Computed values

* Na2PbCdCl6 (space group R3): PBEsol+D3 E<sub>form</sub> -1.71 eV/atom
* tetragonal AsBaGeRh<sub>2</sub> (space group I4mm, #107): DFT-HSE06 E<sub>form</sub> -0.97 eV/atom
* monoclinic N (nitrogen) (space group C2/c, #15), uniaxial strain ∥ [001]: +2%: rev-vdW-DF2 strain energy per atom 0.356 meV atom⁻¹, uniaxial stress σ (positive in tension) -0.044 GPa
* triclinic Br<sub>4</sub>I<sub>2</sub>Na<sub>2</sub>Pt (space group P-1, #2): PET-MAD-S 1.6+D3(BJ) (machine-learned potential) E<sub>form</sub> -1.14 eV/atom
* cubic Al<sub>2</sub>NiRh (space group Fm-3m, #225): BEEF-vdW E<sub>form</sub> -0.83 eV/atom
* orthorhombic As<sub>2</sub>La<sub>3</sub>Se (space group Immm, #71): DFT-PBEsol calculated E<sub>gap</sub> 0.00 eV
* trigonal ZnI<sub>2</sub> (zinc diiodide) (space group P-3m1, #164), keeping the ZnAt<sub>2</sub> lattice: rVV10 wavenumber of the lowest-lying optical phonon at the Brillouin zone centre (negative if imaginary) 40.25 cm-1
* tetragonal Pt<sub>2</sub>ZnZr (space group P4/mmm, #123): BLYP (remark: without LO-TO splitting) maximum zone-center phonon frequency (no LO-TO splitting) 176 cm-1
* Sr2MnO2Cl2 (space group I4/mmm), +1.6% uniaxial strain along [001], other dimensions held: PET-OMat-S (machine-learned potential) wavenumber of the lowest-lying optical phonon at the Brillouin zone centre (negative if imaginary) 78.84 cm-1
* rhombohedral AlInN<sub>2</sub> (space group R-3m, #166), P = 3 GPa: DFT-r2SCAN (remark: without LO-TO splitting) maximum zone-center phonon frequency (no LO-TO splitting) 647 cm-1
* trigonal Be<sub>5</sub>CdS<sub>5</sub>Se (space group P3m1, #156): r2SCAN-L E<sub>form</sub> -0.99 eV/atom
* tetragonal Al<sub>4</sub>Cu<sub>5</sub>W (space group P4/mmm, #123): DFT-PBEsol (remark: without LO-TO splitting) maximum zone-center phonon frequency (no LO-TO splitting) 304 cm-1